paramontroseite VO2 (space group Pnma), +2% uniaxial strain along [001] by DFT (PBEsol) -> near-Fermi-level density of states (DOS, window half-width ≈ 0.4 eV) 0.513 states/eV per atom, spin polarisation in the vicinity of the Fermi level 86.81 %, maximum local spin moment 0.774 μB, strain energy per atom 1.095 meV per atom, uniaxial tensile stress (negative in compression) 1.622 GPa
LaMoO4 (space group I41/amd), on the lattice of GdMoO4 by PBEsol+U -> near-Fermi-level density of states (DOS, window half-width ≈ 0.4 eV) 0.493 states/eV per atom, spin polarisation in the vicinity of the Fermi level 51.82 %, maximum local spin moment 0.637 μB
VSn2PtSe8 (space group P3m1, #156), uniaxial strain ε = -1.6% along [0001] by rVV10 -> near-Fermi-level density of states (DOS, window half-width ≈ 0.4 eV) 0.387 states/eV per atom, spin polarisation in the vicinity of the Fermi level 56.24 %, maximum local spin moment 1.545 μB
ordered Hf0.75Zr0.25Ru (space group Fmmm, #69) by HSE06 hybrid DFT -> near-Fermi-level density of states (DOS, window half-width ≈ 0.4 eV) 0.160 states/eV per atom
Sr4Pd8Bi3Sb (space group Fmm2, #42) by r2SCAN-L -> near-Fermi-level density of states (DOS, window half-width ≈ 0.4 eV) 0.463 states/eV per atom
TiSn2NbTe8 (space group P3m1, #156) by HSE06+D3(BJ) -> near-Fermi-level density of states (DOS, window half-width ≈ 0.4 eV) 0.422 states/eV per atom
ordered Ir2Si0.5Ge0.5 (space group Pmn2_1, #31), strained +1.8% in shear between [100] and [001] by r2SCAN+SOC -> near-Fermi-level density of states (DOS, window half-width ≈ 0.4 eV) 0.491 states/eV per atom
W3VS7Te (space group P3m1), no spin by rev-vdW-DF2 -> near-Fermi-level density of states (DOS, window half-width ≈ 0.4 eV) 0.260 states/eV per atom, ΔE with respect to the FM-initialized state 44.67 meV per V atom
AlBNSb (space group P3m1, #156), under an applied pressure of 6 GPa by DFT-LDA -> near-Fermi-level density of states (DOS, window half-width ≈ 0.4 eV) 0.157 states/eV per atom
LaRuRhPt3 (space group Imma, #74) by AM05 -> near-Fermi-level density of states (DOS, window half-width ≈ 0.4 eV) 0.973 states/eV per atom
Ta3NbW2C3 (space group P3m1, #156), P3m1-ordered, unlike-pair fraction 12% by HSE06 hybrid DFT -> near-Fermi-level density of states (DOS, window half-width ≈ 0.4 eV) 0.279 states/eV per atom
InB5P3As3 (space group Cm), +4.5% shear strain between [100] and [010] by HSE06 hybrid DFT -> near-Fermi-level density of states (DOS, window half-width ≈ 0.4 eV) 0.091 states/eV per atom